DFT results

According to r2SCAN, substitutional Ag on the Si site in beta-silicon nitride (#176) (substitution level 1/18) has a substitution energy of 10.50 eV.
At the r2SCAN level, W substituting for Ti in L12 TiPt3 (Pm-3m) (1 in 8) shows a substitution energy of 3.65 eV.
According to LDA, substitutional S on the Se site in tetradymite-type Bi2Se2Te (substitution level 1/14) has a substitution energy of -0.03 eV.
According to r2SCAN, substitutional In on the Mg site in MgCd3Zn2O6 (#6) (substitution level 1/4) has a substitution energy of 2.14 eV.
At the r2SCAN level, substitutional Sb on the Sn site in Ca3Ir4Sn4 (#121) (substitution level 1/12) shows a substitution energy of -0.30 eV.
According to LDA, substitutional Ge on the S site in Cu3AsS4 (#215) (substitution level 1/16) has a substitution energy of 1.49 eV.
According to vdW-DF-cx, substitutional Si on the C site (next to 3 Nb and 2 Ta) in ordered Ta0.5Nb0.5C (#187) (substitution level 1/16) (remark: doubtful: it includes the strain energy of another functional's geometry) has a substitution energy of 3.17 eV.
At the PBEsol level, Pb substituting for Sn in Cu2ZnSnS4 (Pmn21) (1 in 4) shows a substitution energy of 0.90 eV.
According to HSE06, substitutional Si on the As site (next to 6 Rh and 3 Sc) in ScRhAs (#157) (substitution level 1/9) has a substitution energy of -0.61 eV.
According to MACE-MPA-0 (machine-learned potential), substitutional Fe on the Mn site (site 1 of 3) in MnGa (#166) (substitution level 1/13) has a substitution energy of 0.04 eV.
According to r²SCAN+D3(BJ)-ATM, substitutional Se on the S site (site 2 of 3) in wurtz-stannite Ag2CdGeS4 (substitution level 1/16) (remark: doubtful: it includes the strain energy of another functional's geometry) has a substitution energy of 0.33 eV.
According to LDA, substitutional Pb on the Al site (6-fold site) in Y3Ag2Al7 (#12) (substitution level 1/21) (remark: doubtful: it includes the strain energy of another functional's geometry) has a substitution energy of 0.95 eV.
According to SCAN, substitutional S on the B site in AlB2-type vanadium diboride (substitution level 1/16) (remark: doubtful: it includes the strain energy of another functional's geometry) has a substitution energy of 5.64 eV.
At the r²SCAN+SOC level, substitutional S on the As site in Cs2In2As2O (#12) (substitution level 1/8) (remark: doubtful: it includes the strain energy of another functional's geometry) shows a substitution energy of -0.38 eV.
At the r2SCAN level, substitutional Ga on the Al site (12-fold site) in CaRhAl5 (#123) (substitution level 1/20) shows a substitution energy of -0.20 eV.
According to rVV10, substitutional Sn on the Al site in Heusler NbRu2Al (substitution level 1/8) (remark: doubtful: it includes the strain energy of another functional's geometry) has a substitution energy of 1.71 eV.